{"formula": "OH/H-terminated Si(100)-(2×1) (one of each per dimer, all OH on the same side of the dimer row)", "case": "those unreacted O-H bonds that were held in place (2 per cell) around the step O-H* + MoO2Cl2 → O-MoO2Cl* + HCl, slab model with a cell area of 1.2 nm²", "xc": "finite-field PBEsol", "remark": "not checked against measurements; the product may have lower forms; each bond is taken as a local mode", "ΣI_IR of their stretches (after the step, E ∥ surface normal) [km/mol]": 27}
{"formula": "a-SiO2 (4.1 OH/nm²)", "case": "those unreacted O-H bonds that were held in place (1 per cell) around the step O-H* + O-Hf(OH)3* → (O)2Hf(OH)2* + H2O (earlier: HfCl4 binds at O-H and loses Cl as HCl, then H2O replaces the grafted group's Cl with OH, releasing HCl (three times)), slab model with a cell area of 1.5 nm²", "xc": "finite-field PBEsol", "remark": "not checked against measurements; one small patch, and a learned potential made the glass; each bond is taken as a local mode", "combined infrared band strength of their stretches prior to the step, for polarisation normal to the surface [km/mol]": 2}
{"formula": "Si0.5Ge0.5(100), with OH on each dimer's Si and H on its Ge, on alternate sides of the row", "case": "those unreacted Ge-H bonds that were held in place (3 per cell) around the step O-H* + Hf(NMe2)4 → O-Hf(NMe2)3* + HNMe2, slab model with a cell area of 1.2 nm²", "xc": "finite-field PBEsol", "remark": "not checked against measurements; one random arrangement of the alloy; each bond is taken as a local mode", "combined infrared band strength of their stretches prior to the step, for polarisation normal to the surface [km/mol]": 83}